Calculated properties

Calculations on 1L Al$_{2}$SeTe$_{2}$ (α-In$_{2}$Se$_{3}$ prototype, bottom→top Se-Al-Te-Al-Te) (coherent P reversal, clamped lattice, initial state: fourfold metal bottom, sixfold top, s = path length in all-atom coordinates, polar form = fourfold metal below) with r2SCAN+rVV10 (remark: not checked against measurements) yield an energy relative to the starting structure at path length s = 0.37 Å of 10.0 meV per 5-atom cell, an energy relative to the starting structure at path length s = 0.75 Å of 33.4 meV per 5-atom cell, an energy relative to the starting structure at path length s = 1.27 Å of 71.8 meV per 5-atom cell, an energy relative to the starting structure at path length s = 1.63 Å of 92.9 meV per 5-atom cell, an energy relative to the starting structure at path length s = 2.03 Å of 103.3 meV per 5-atom cell and an energy relative to the starting structure at path length s = 2.52 Å of 125.4 meV per 5-atom cell.